## GaIrCl<sub>6</sub> in C2, Mössbauer hyperfine parameters of 193Ir
r2SCAN+rVV10 results
isomer shift against Ir metal (Ir): -1.83 mm/s

## Ca<sub>2</sub>Co<sub>2</sub>RhIr<sub>2</sub>B<sub>4</sub> in Fmmm, Mössbauer hyperfine parameters of 193Ir
DFT-r2SCAN results
isomer shift against Ir metal (Ir): 1.11 mm/s

## Na<sub>2</sub>IrAgH<sub>6</sub> in P-3m1, Mössbauer hyperfine parameters of 193Ir
DFT-r2SCAN results
isomer shift against Ir metal (Ir): 0.14 mm/s

## K<sub>3</sub>LiIrO<sub>4</sub> in C2/c, Mössbauer hyperfine parameters of 193Ir
DFT-r2SCAN results
isomer shift against Ir metal (Ir): 1.87 mm/s

## CoNi<sub>3</sub>Ir<sub>2</sub> in Fddd, Mössbauer hyperfine parameters of 193Ir
DFT-r2SCAN results
isomer shift against Ir metal (Ir): 0.78 mm/s

## ZrTaIr<sub>2</sub> in Pmma, Mössbauer hyperfine parameters of 193Ir
DFT-r2SCAN results
isomer shift against Ir metal (Ir): 1.21 mm/s

## Mn3Ir in P63/mmc, 193Ir Mössbauer spectrum
DFT-r2SCAN results
isomer shift against Ir metal (Ir): 0.91 mm/s

## Co14NiIr in P4/mmm, 193Ir Mössbauer spectrum
DFT-r2SCAN results
isomer shift against Ir metal (Ir): 1.10 mm/s

## Sc<sub>6</sub>Ir<sub>2</sub>O in P2<sub>1</sub>/c, Mössbauer hyperfine parameters of 193Ir
DFT-r2SCAN results
isomer shift against Ir metal (Ir): 2.58 mm/s

## Ir<sub>2</sub>Cu<sub>3</sub> in R-3m, Mössbauer hyperfine parameters of 193Ir
DFT-r2SCAN results
isomer shift against Ir metal (Ir): 0.25 mm/s

## SrGeIrO<sub>6</sub> in P-31c, Mössbauer hyperfine parameters of 193Ir
DFT-r2SCAN results
isomer shift against Ir metal (Ir): 0.86 mm/s

## Sc<sub>5</sub>Ir<sub>2</sub>Au<sub>2</sub> in Cmce, Mössbauer hyperfine parameters of 193Ir
DFT-r2SCAN results
isomer shift against Ir metal (Ir): 2.48 mm/s

## YIrBi in F-43m, 193Ir Mössbauer spectrum
r2SCAN+rVV10 results
isomer shift against Ir metal (Ir): 0.22 mm/s
quadrupole splitting (Ir): 0.00 mm/s

## NiRh<sub>4</sub>IrGa<sub>2</sub> in P4/mmm, Mössbauer hyperfine parameters of 193Ir
DFT-r2SCAN results
isomer shift against Ir metal (Ir): 0.11 mm/s

## IrSb<sub>2</sub> in Pnnm, Mössbauer hyperfine parameters of 193Ir
DFT-r2SCAN results
isomer shift against Ir metal (Ir): -0.27 mm/s

## Mo<sub>3</sub>IrB<sub>3</sub> in Cmcm, Mössbauer hyperfine parameters of 193Ir
DFT-r2SCAN results
isomer shift against Ir metal (Ir): 0.70 mm/s

## CoIrGe4 in P4/mmm, 193Ir Mössbauer spectrum
DFT-r2SCAN results
isomer shift against Ir metal (Ir): 0.35 mm/s

## HfZr<sub>2</sub>IrAu<sub>2</sub>Al<sub>3</sub> in Amm2, Mössbauer hyperfine parameters of 193Ir
DFT-r2SCAN results
isomer shift against Ir metal (Ir): 1.37 mm/s

## RhIr2Zn in C2/m, 193Ir Mössbauer spectrum
DFT-r2SCAN results
isomer shift against Ir metal (Ir): 0.18 mm/s

## Sr<sub>2</sub>RhIrSi<sub>2</sub> in P-4m2, Mössbauer hyperfine parameters of 193Ir
r2SCAN+rVV10 results
isomer shift against Ir metal (Ir): 0.16 mm/s

## Mg<sub>8</sub>Rh<sub>2</sub>Ir in C2/m, Mössbauer hyperfine parameters of 193Ir
DFT-r2SCAN results
isomer shift against Ir metal (Ir): 0.25 mm/s

## pyrochlore La<sub>2</sub>Ir<sub>2</sub>O<sub>7</sub>, Mössbauer hyperfine parameters of 193Ir
DFT-r2SCAN results
isomer shift against Ir metal (Ir): -1.34 mm/s

## Ag<sub>3</sub>IrBr<sub>8</sub> in R-3m, Mössbauer hyperfine parameters of 193Ir
r2SCAN+rVV10 results
isomer shift against Ir metal (Ir): -1.41 mm/s

## TiNb2Ir in P42/mmc, 193Ir Mössbauer spectrum
DFT-r2SCAN results
isomer shift against Ir metal (Ir): 1.75 mm/s

## Mg<sub>8</sub>Ir<sub>2</sub>Ga in C2/m, Mössbauer hyperfine parameters of 193Ir
DFT-r2SCAN results
isomer shift against Ir metal (Ir): 0.52 mm/s

## TiNiIrPt in Pmmm, Mössbauer hyperfine parameters of 193Ir
DFT-r2SCAN results
isomer shift against Ir metal (Ir): 0.67 mm/s

## RhIr<sub>2</sub> in P-3m1, Mössbauer hyperfine parameters of 193Ir
DFT-r2SCAN results
isomer shift against Ir metal (Ir): 0.25 mm/s

## IrPd<sub>4</sub>Al<sub>5</sub> in P4/mmm, Mössbauer hyperfine parameters of 193Ir
DFT-r2SCAN results
isomer shift against Ir metal (Ir): -0.40 mm/s

## CoIr in Pmma, Mössbauer hyperfine parameters of 193Ir
DFT-r2SCAN results
isomer shift against Ir metal (Ir): 0.56 mm/s

## Sc2OsIr in Fm-3m, 193Ir Mössbauer spectrum
DFT-r2SCAN results
isomer shift against Ir metal (Ir): 1.18 mm/s
quadrupole splitting (Ir): 0.00 mm/s

## NiIrF<sub>6</sub> in P-31c, Mössbauer hyperfine parameters of 193Ir
DFT-r2SCAN results
isomer shift against Ir metal (Ir): -1.88 mm/s

## Ca<sub>2</sub>Rh<sub>3</sub>Ir<sub>2</sub>B<sub>4</sub> in Fmmm, Mössbauer hyperfine parameters of 193Ir
DFT-r2SCAN results
isomer shift against Ir metal (Ir): 1.01 mm/s